DFT results

Calculations on the (001) surface of HfTi2Sb (Cmcm) (7.8 Å film) with r2SCAN yield a work function Φ of 4.01 eV. Calculations on Ta8Rh (100) (I4/mmm) (t_film = 9.7 Å) with r2SCAN+SOC yield a work function Φ of 3.91 eV. With rev-vdW-DF2, we obtain for Mg2Ir3Sb (10-10) (P-3m1) (t_film = 3.8 Å) a work function Φ of 4.32 eV. With r2SCAN, we obtain for the (100) surface of Ti2Ta2Zn (Fmmm) (6.9 Å film) a work function Φ of 3.95 eV. Calculations on MgHf2Ir3 (101) (P4/mmm) (t_film = 6.0 Å) with r2SCAN+SOC yield a work function Φ of 3.81 eV. With r2SCAN, we obtain for the (010) surface of La3RuSn (P21/m) (10.9 Å film) a work function Φ of 2.03 eV. With r2SCAN, we obtain for a (110) surface slab of Y8RuCu2 (~10 Å thick, indexed on the ordered crystal's axes, outermost Y replaced by Gd) a work function Φ of 2.85 eV. Calculations on HfMoSb4 (010) (Cm) (t_film = 7.2 Å) with r2SCAN yield a work function Φ of 4.45 eV. With rMS-RPBEl, we obtain for a (10-10) surface slab of TaAu5 (approximately 13 Å in thickness, {11-20}-oriented with respect to the parent hexagonal axes) a work function Φ of 5.07 eV. With PBEsol, we obtain for SrCa5Zn4 (101) (P4/mmm) (t_film = 10.8 Å) a work function Φ of 3.12 eV. Calculations on WCoNi2 (100) (I4/mmm) (t_film = 5.2 Å) with HSE03 (remark: doubtful: the cells may be in different spin or electronic states, so their differences needn't come from the stated change) yield a work function Φ of 4.65 eV. Calculations on a (101) surface slab of Y4ZnAl (approximately 10 Å thick, with Lu on the outermost Y sites) with PBEsol yield a work function Φ of 3.13 eV.